compound	case	theory	remark	result
dangling bond of O3≡Si• type near the Si(110)/SiO$_{2}$ interface	4.3 Å into the amorphous SiO2 from interface 2, total charge 0, reaction: Si• + H2 → Si-H + H	r2SCAN	one path at one site in one model; the reactants have a lower arrangement; the same calculation in HSE06 missed its lab check	energy change from the isolated neutral dangling bond and gaseous H$_{2}$ to the initial state 0.31 eV
Si dangling bond with three C back bonds near the interface of SiO$_{2}$ on 4H-SiC{0001} polar faces	0.8 Å into the 4H-SiC from interface 1, the Si face, (0001), of 4H-SiC against SiO2, total charge 0, reaction: Si• + H2 → Si-H + H	HSE06	one path at one site in one model; the released atom ends up bonded, not free; this method missed its lab check	energy change from the isolated neutral dangling bond and gaseous H$_{2}$ to the initial state 0.12 eV; TS energy referenced to the separated reactants, neutral dangling bond and gas-phase H$_{2}$ 1.03 eV; energy of the reaction-path end point relative to the neutral dangling bond and H$_{2}$ at infinite separation -1.03 eV; reaction energy for infinitely separated reactants and products 0.91 eV
twofold-coordinated N with a dangling bond (bonded to two Si) near Si$_{3}$N$_{4}$/Al$_{0.25}$Ga$_{0.75}$N interfaces on polar Al$_{0.25}$Ga$_{0.75}$N faces	3.3 Å into the amorphous Si3N4 from interface 1, the metal face, (0001), of Al0.25Ga0.75N against Si3N4, total charge 0, reaction: N• + H2 → N-H + H	LC-ωPBE	one path at one site in one model; not checked against measurements	energy change from the isolated neutral dangling bond and gaseous H$_{2}$ to the initial state 0.49 eV; TS energy referenced to the separated reactants, neutral dangling bond and gas-phase H$_{2}$ 0.82 eV; energy of the reaction-path end point relative to the neutral dangling bond and H$_{2}$ at infinite separation -0.21 eV; reaction energy for infinitely separated reactants and products -0.40 eV
twofold-coordinated N with a dangling bond (bonded to two Si) near Si$_{3}$N$_{4}$/GaN interfaces on polar GaN faces	5.2 Å into the amorphous Si3N4 from interface 1, the Ga face, (0001), of GaN against Si3N4, total charge 0, reaction: N• + H2 → N-H + H	HISS	one path at one site in one model; not checked against measurements	energy change from the isolated neutral dangling bond and gaseous H$_{2}$ to the initial state 0.41 eV; TS energy referenced to the separated reactants, neutral dangling bond and gas-phase H$_{2}$ 1.16 eV; energy of the reaction-path end point relative to the neutral dangling bond and H$_{2}$ at infinite separation 0.20 eV; reaction energy for infinitely separated reactants and products 0.03 eV